First-principles data

α-quartz SiO2 (P3221), Al on Si's site next to interstitial Cu, charge +1, spin 1/2, about C1 symmetry, nucleus: O with 1 Si at 1.64 Å, 1 Al at 1.81 Å and 1 Cu at 1.99 Å, 1.99 Å from the atom with the most spin by hybrid DFT (HSE06) → ¹⁷O principal hyperfine coupling constant (smallest in magnitude) -30.4 MHz, ¹⁷O principal hyperfine coupling constant (middle by magnitude) -30.5 MHz, ¹⁷O A-tensor eigenvalue of largest magnitude -73.2 MHz, core spin-polarisation contribution to A_iso(¹⁷O) 10.7 MHz
m-HfO2, Mn_Hf defect, charge +1, spin 2, about C1 symmetry, nucleus: O with 1 Mn at 1.84 Å and 2 Hf at 2.09 to 2.15 Å, 1.84 Å from the atom with the most spin by hybrid DFT (HSE06) (remark: the ground state is unsure) → ¹⁷O principal hyperfine coupling constant (smallest in magnitude) -1.93 MHz, ¹⁷O principal hyperfine coupling constant (middle by magnitude) -3.74 MHz, ¹⁷O A-tensor eigenvalue of largest magnitude 8.28 MHz, core spin-polarisation contribution to A_iso(¹⁷O) 0.20 MHz